LiIr3 (100) surface in Imm2, 6.7-Å-thick slab by DFT (PBEsol) -> density of states within about 0.2 eV of the Fermi level 0.884 states/eV per atom
Nb4N5 (001) surface in I4/m, 4.3-Å-thick slab by DFT (PBEsol) -> density of states within about 0.2 eV of the Fermi level 0.241 states/eV per atom
ordered W0.5Mo0.5Ge0.5Si1.5 (010) surface in Amm2, 4.6-Å-thick slab by PW91 -> density of states within about 0.2 eV of the Fermi level 0.664 states/eV per atom
ordered Cd0.6Zn0.4S0.6Se0.4 (11-20) surface in R3m, 6.1-Å-thick slab by DFT (PBE) -> electron affinity 3.92 eV
CoAgAl4 in R-3m, Ga substituting for Co, 1 in 4 by PET-OMat-S (machine-learned potential) -> substitution energy 0.82 eV
NaCl-type barium selenide (110) surface, 11.6-Å-thick slab by PBEsol+D3 (remark: doubtful: it includes the strain energy of another functional's geometry) -> surface energy 0.78 J/m²
ordered Ga0.2Al0.8P0.8As0.2 in Cm, neutral missing aluminum atom (site 1 of 4), 30-site supercell by PBEsol+D3(BJ) (remark: doubtful: the moment doesn't fit the electron count, so bands are partly filled on this k-mesh) -> net spin moment of the cell 1.448 μB, largest spin moment on one atom 0.181 μB
LaRhSi3 (100) surface in I4mm, 8.6-Å-thick slab by r2SCAN+rVV10 (remark: doubtful: it includes the strain energy of another functional's geometry) -> surface energy 1.43 J/m²
2H-molybdenum ditelluride, neutral antisite molybdenum on the tellurium sublattice, (0001)-oriented, in-plane biaxial strain of +1%, supercell size 24 atoms by HSEsol (remark: doubtful) -> net spin moment of the cell 0.500 μB, largest spin moment on one atom 0.580 μB
wurtzite gallium antimonide (10-10) surface, 7.5-Å-thick slab by LAK -> ionization potential 4.68 eV [lab value: GaSb (F-43m): ionisation energy 4.8 eV (photoemission threshold)]
Zn4ZrP2As2 in P4/mmm by PET-MAD-S 1.6 (machine-learned potential) -> formation energy -0.40 eV per atom
chalcopyrite magnesium silicon phosphide, neutral missing phosphorus atom, 32-site supercell by DFT (PBE) -> net spin moment of the cell 0.925 μB, largest spin moment on one atom 0.095 μB